{"formula": "La₂MnVO₆", "sg": "#14", "xc": "r2SCAN meta-GGA", "computed E_g [eV]": 0.13}
{"formula": "Na₂PtS₂", "sg": "#36", "xc": "HSEsol", "computed E_g [eV]": 2.22}
{"formula": "Lu₃BO₆", "sg": "#36", "xc": "HSE06 hybrid DFT", "computed E_g [eV]": 6.35}
{"formula": "EuRhGe", "sg": "#109", "xc": "r2SCAN meta-GGA", "computed E_g [eV]": 0.00}
{"formula": "ordered RbHg₀.₅Zn₀.₅F₃", "sg": "#225", "xc": "an optimally tuned hybrid with spin-orbit coupling", "computed E_g [eV]": 6.08}
{"formula": "Ge₃SbI₅", "sg": "#156", "xc": "HSE06 hybrid DFT", "computed E_g [eV]": 1.42}
{"formula": "GdNb2BeB5", "sg": "P63/mmc", "xc": "r2SCAN meta-GGA", "computed E_g [eV]": 0.00}
{"formula": "MnSbF₈", "sg": "#63", "xc": "r2SCAN+U+rVV10", "computed E_g [eV]": 1.49}
{"formula": "NpOCl₄", "sg": "#87", "xc": "r2SCAN+rVV10", "computed E_g [eV]": 1.67}
{"formula": "NaInSe₂", "sg": "#166", "xc": "HSEsol", "computed E_g [eV]": 1.83}
{"formula": "Hf3Zr3N", "sg": "R-3", "xc": "DFT (PBEsol)", "computed E_g [eV]": 0.00}
{"formula": "NaAlF₄ (sodium tetrafluoroaluminate)", "sg": "#63", "xc": "HSE06 hybrid DFT", "computed E_g [eV]": 9.19}
{"formula": "CaPtGa", "sg": "#62", "xc": "r2SCAN+rVV10", "computed E_g [eV]": 0.00}
{"formula": "Na₄ScO₂F₃", "sg": "#166", "xc": "HSE06 hybrid DFT", "computed E_g [eV]": 6.07}
{"formula": "TmNiSi₂", "sg": "#63", "xc": "DFT (PBE)", "remark": "4f levels left out", "computed E_g [eV]": 0.00}
{"formula": "Na₂GeN₂", "sg": "#72", "xc": "HSE06 hybrid DFT", "computed E_g [eV]": 2.72}
{"formula": "KBr₂F", "sg": "#123", "xc": "an optimally tuned hybrid with spin-orbit coupling", "computed E_g [eV]": 4.10}
{"formula": "K₂Ti(BO₃)₂", "sg": "#166", "xc": "HSE06 hybrid DFT", "computed E_g [eV]": 3.63}
{"formula": "ReAlGe", "sg": "#107", "xc": "HSE06 hybrid DFT", "computed E_g [eV]": 0.59}
{"formula": "Sr3PbO4", "sg": "Pm-3m", "xc": "HSE06 hybrid DFT", "computed E_g [eV]": 2.18}
{"formula": "U₃Cu₃P₄", "sg": "#220", "xc": "DFT (PBE)", "computed E_g [eV]": 0.00}
{"formula": "Zr₂NiGa₃", "sg": "#194", "xc": "r2SCAN meta-GGA", "computed E_g [eV]": 0.00}
{"formula": "Cs₃PaO₄", "sg": "#47", "xc": "HSE06 hybrid DFT", "computed E_g [eV]": 2.51}
{"formula": "SmMoO₄Cl", "sg": "#12", "xc": "HSE06 hybrid DFT", "remark": "4f levels left out", "computed E_g [eV]": 3.95}
{"formula": "CaLu₂HfO₆", "sg": "#7", "xc": "HSE06 hybrid DFT", "computed E_g [eV]": 6.54}
{"formula": "InI (indium(I) iodide)", "sg": "#63", "xc": "DD-r2SCANH with spin-orbit coupling", "computed E_g [eV]": 1.93}
{"formula": "NaTmS₂", "sg": "#166", "xc": "HSE06 hybrid DFT", "remark": "4f levels left out", "computed E_g [eV]": 3.20}
{"formula": "B₂O₃ (boron oxide)", "sg": "#122", "xc": "HSE06 hybrid DFT", "computed E_g [eV]": 7.44, "lab value": "B2O3 (amorphous): optical gap 7.2 eV"}
{"formula": "ordered Rb₀.₅Na₀.₅InTe₂", "sg": "#124", "xc": "HSE06 hybrid DFT", "computed E_g [eV]": 1.50}
{"formula": "Co₂NiBe₂", "sg": "#139", "xc": "r2SCAN meta-GGA", "computed E_g [eV]": 0.00}
{"formula": "Sr₄GeSb₄", "sg": "#218", "xc": "HSE06 hybrid DFT", "computed E_g [eV]": 0.74}
{"formula": "As4TeSe5", "sg": "P1", "xc": "r2SCAN+rVV10", "computed E_g [eV]": 1.01, "lab value": "As2Se2.5Te0.5 (alloy, amorphous): optical gap 1.13 eV (298 K, photon energy where absorption coefficient is about 8 cm-1, optical transmission)"}